r²SCAN0 predicts that hexagonal Al2WO6 (P6/mcc, hexagonal) has a high-frequency relative permittivity of 2.62, a lowest Γ-point optical vibrational wavenumber of 16 cm⁻¹ and a highest Γ-point phonon frequency including LO–TO splitting of 1006 cm⁻¹.

phonons alone in PBEsol, with the spins held in order, at 300 K gives rhombohedral Y3MnNi8 (R3m, rhombohedral) an electronic mean free path ℓ (300 K, phonon scattering only) of 6.7 nm and an intrinsic (phonon-limited) resistivity ρ at room temperature of 34.00 uOhm cm.

r²SCAN+rVV10 gives La3RuN5 (P4/ncc) a theoretical density of 7.03 g/cm^3, an energy above the convex hull of competing phases of 74 meV/atom and a Fermi-level density of states of 0.05 per eV per atom.

PBEsol+DMFT at 600 K with no U on the anions, paramagnetic, at long wavelengths gives MnTiO4 (Cmmm) (double counting: following, bands: pbesol, kelvin: 600, wavelength: 633) a long-wavelength refractive index from DMFT of 2.92.

vdW-DF-cx predicts that Ge2AsS2 (C2/m) has a total magnetic moment per atom of 0.00 μB/atom.

DFT-r2SCAN predicts that orthorhombic Sr2Rh5B4 (Fmmm, orthorhombic) has a shear modulus of 87 GPa and an elastic modulus of 221 GPa.

r²SCAN+rVV10 predicts that a (001)-oriented surface of monoclinic BiCuO2 (P21/m, monoclinic) has a surface energy of 0.34 J/m2.

DFT-r2SCAN predicts that tetragonal Ba4SrO4 (I4mm, tetragonal) has a reflectance difference between polarizations at 555 nm of 5 points.

strained cells' levels (r²SCAN, without spin-orbit coupling) gives orthorhombic InSbTe (Pnma, orthorhombic) (temperature: 600, bands: hse06, carriers: electrons, doping: 19) an electron DP constant of 4.9 eV.

r²SCAN's bands fitted to HSE06's (with spin-orbit coupling) predicts that Au3Ge5P6 (I-43m) (temperature: 900, bands: hse06, carriers: electrons, doping: 19) has a SOC-included HSE06 gap of the input bands of 0.80 eV.

DFT-r2SCAN gives a (110)-oriented surface of cubic MgFeH3 (Pm-3m, cubic) a surface energy of 1.12 J/m2.

In experiments on CsGaSnS4 (α, orthorhombic), the band gap is 3.02 eV. DFT-HSE06 predicts that monoclinic CsGaSnS4 (P2/c, monoclinic) has a theoretical band gap E_g of 2.41 eV.